DFT results

We ran r²SCAN+DMFT at 600 K with a fixed double counting, paramagnetic, from the conductivity under 0.5 eV on Mn3FeAl4 (P4/mmm) (double counting: fixed, kelvin: 600, wavelength: 555) and found that its plasma energy from the DMFT conductivity integrated up to 0.5 eV is 3.92 eV.
When ReNb$_4$Ta$_4$ (C2/m) (spin-orbit: if heavy) is calculated with the Boltzmann equation for a metal (r²SCAN, scaled by Ziman's formula, with PBEsol's spin-orbit correction), the r2SCAN Ziman electron-phonon resistivity at 77 K, SOC-corrected where applicable is 4.99 uOhm cm.